{"compound": "BaRh4Sb12", "space_group": "Im-3", "method": "DFT-r2SCAN", "volume [A^3/atom]": 25}
{"compound": "Ac4Bi3Po", "space_group": "I4/mmm", "method": "linear response in PBEsol", "electron-phonon coupling parameter λel-ph": 0.20}
{"compound": "cubic CsAuBr3", "space_group": "Pm-3m", "method": "r²SCAN+rVV10", "net spin moment [μ_B/atom]": 0.0}
{"compound": "tetragonal K2HgSnS4", "space_group": "I-42m", "method": "DFT-r2SCAN", "volume [A^3/atom]": 26}
{"compound": "In3O3(BO3)", "space_group": "R3", "method": "DFT-HSE06", "calculated bandgap [eV]": 2.5}
{"compound": "orthorhombic In2ZrOF4", "space_group": "Pnma", "method": "r²SCAN+rVV10 with independent particles and HSE06's gap, at long wavelengths", "independent-particle birefringence Δn in the long-wavelength limit": 0.233, "n(0) (IPA)": 2.03}
{"compound": "orthorhombic CdSiN2", "space_group": "Pmc2_1", "method": "DFT-HSE06", "volume [A^3/atom]": 12}
{"compound": "orthorhombic Mg2Pt5Zn3", "space_group": "Pmmm", "method": "DFT-r2SCAN", "r2SCAN electron-phonon resistivity at 300 K in the lowest-resistivity direction [micro-ohm cm]": 2.82, "ratio of the largest to the smallest principal resistivity calculated with r2SCAN": 1.97, "ρph(77 K) from Ziman's formula with r2SCAN [micro-ohm cm]": 0.72, "temperature coefficient of resistivity (TCR) due to electron-phonon scattering at 300 K, calculated with r2SCAN [% per K]": 0.352, "electron transport lifetime τtr at 300 K (Drude model, r2SCAN) [fs]": 27.6, "ħω_p (r²SCAN) [eV]": 6.85}
{"compound": "orthorhombic CaCoO3", "space_group": "Cmcm", "method": "DFT-r2SCAN", "density [g/cc]": 4.94, "energy above the convex hull of competing phases [meV atom⁻¹]": 44, "energy of cohesion [eV per atom]": 5.05, "D(EF) [per eV per atom]": 0.26}
{"compound": "RbTiO2(OH)", "space_group": "Ama2", "method": "DFT-r2SCAN", "net spin moment [μ_B/atom]": 0.0}
{"compound": "AgAlI4", "space_group": "I-4", "method": "DFT-HSE06", "calculated bandgap [eV]": 4.1}
{"compound": "cubic NaReO3", "space_group": "Pm-3m", "method": "DFT-PBEsol", "current spin polarisation (positive for majority spin) [%]": 0.0}